Calculated properties

cubic indium sesquioxide, substitutional cobalt on the indium site, In site with O coordination number 6 and average bond distance 2.18 Å, supercell moment 3 μB for charge +1, 4 μB for charge 0, metastable atomic arrangement for charge +1 / DD-r2SCAN (remark: the host also self-traps holes; such values missed their lab check) / vertical photoluminescence energy for hole capture at charge 0 0.09 eV / vertical hole photoionization energy of the defect in charge state +1 1.79 eV
diamond cubic Si (Fd-3m), C on Si's site next to N on Si's site, net spin 1 μB at charge 0 and 0 μB at charge -1 / HSE06 (remark: such energies were too low in their lab check) / vertical PL energy, conduction band electron captured by the defect at q = 0 0.44 eV / vertical defect-to-conduction-band transition energy, initial charge -1 0.68 eV / vertical photoluminescence energy for hole capture at charge -1 0.46 eV / vertical hole photoionization energy of the defect in charge state 0 0.70 eV
gallium(III) nitride (GaN), defect pair of a nitrogen interstitial and hydrogen at an interstitial site, net spin moment: 1 μB for charge +1, 0 μB for charge 0 / DD-r2SCAN (remark: such values missed their lab check) / vertical PL energy, conduction band electron captured by the defect at q = +1 0.86 eV / vertical defect-to-conduction-band transition energy, initial charge 0 2.68 eV / vertical photoluminescence energy for hole capture at charge 0 1.01 eV / vertical hole photoionization energy of the defect in charge state +1 2.83 eV
monoclinic ZrO2 (P21/c), As on O's site, on the O site with 4 Zr neighbours at a mean 2.21 Å, net spin 1 μB at charge +4 and 0 μB at charge +3 / HSE06 (remark: it has rearranged away from the named sites; one charge is never the lowest (negative U); the host also self-traps holes; such energies were too low in their lab check) / vertical photoluminescence energy for hole capture at charge +3 0.81 eV / vertical hole photoionization energy of the defect in charge state +4 2.54 eV